Simulation summary

| compound | symmetry | case | functional | remark | result |
|---|---|---|---|---|---|
| Mo6GaSi | Pm-3 | Al substituting for Si, 1 in 4 | PBEsol+DMFT | - | largest long-lived d-shell local moment in the paramagnetic state 0.064 μ_B; largest equal-time local magnetic moment of any d shell 1.751 μ_B |
| CdSiN2 | Pna21 | (010) surface, 13.3 Å film | HSE06 | - | ionization potential (IP) 6.2 eV |
| MgHfSb (001) surface | P4/nmm | 22.0 Å thin film | LDA | - | work function φ 3.7 eV |
| Ta2W3 | P4/mmm | vanadium replacing W (site 3 of 4), on 1 of 24 sublattice sites | r2SCAN+SOC | doubtful: it includes the strain energy of another functional's geometry | substitution energy 0.1 eV |
| Mg2PbF6 | P-31m | (10-11) surface, 10.3 Å film | MS1 | - | computed energy gap 5.2 eV |
| Hf4ZnGeC2 | P-6m2 | point defect Sc_Hf (site 2 of 2), on 1 of 16 sublattice sites | MS1 | doubtful: it includes the strain energy of another functional's geometry | substitution energy 0.3 eV |
| BaSrFeO4 | Cmcm | neutral point defect H_i, 28 atoms per supercell | PBEsol | - | density of states within about 0.4 eV of the Fermi energy 0.377 states/eV per atom; spin polarisation near the Fermi level -62.31 %; total spin magnetic moment of the cell 13.52 μ_B; largest local spin magnetic moment μ_spin 3.204 μ_B |
| VNbCSn | P-6m2 | neutral point defect Vac_V, 32 atoms per supercell | rev-vdW-DF2 | - | density of states within about 0.4 eV of the Fermi energy 0.637 states/eV per atom |
| scheelite-type SrMoO4 | I41/a | Sc substituting for Mo, 1 in 4 | BEEF-vdW | - | substitution energy 4.2 eV |
| TaCo4Al3 | I4/mmm | (100) surface, 6.1 Å film | HSE12 | - | computed energy gap 0.0 eV |
| Y2ZrN3 | I4/mmm | - | HSE06 | - | density of states within about 0.4 eV of the Fermi energy 0.160 states/eV per atom |
| LaNiAu2 | Cmcm | - | r²SCAN | - | lattice constant a 4.221 angstrom; b 9.907 angstrom; length of lattice vector c 7.542 angstrom; density ρ 12.46 g/cm³; mean nearest-neighbour (NN) spacing 2.701 angstrom; shortest interatomic distance d_min 2.658 angstrom |